First-principles data

compound  system  theory  remark  isotropic hyperfine constant a(²⁹Si) [MHz]  anisotropic ²⁹Si hyperfine constant b (A∥ = a + 2b) [MHz]
4H-SiC  Ti at the Si position next to Cl at the C position, 4H polytype, charge +2, spin 1/2, on the quasi-cubic site of C and the quasi-cubic site of Si, about Cs symmetry, nucleus: Si with 4 C at 1.82 to 1.91 Å, 3.23 Å from the atom with the most spin, mean of 2 alike  r2SCAN on HSE06 geometries  the isotropic part lacks core polarization  -12.5  -0.93
Si  Na interstitial next to substitutional Zn, charge 0, spin 1/2, about Cs symmetry, nucleus: Si with 4 Si at 2.35 to 2.36 Å, 3.75 Å from the atom with the most spin, mean of 2 alike  DD-PBE0 on HSE06 geometries  probably depends on the cell's size; the isotropic part lacks core polarization  -12.0  -4.77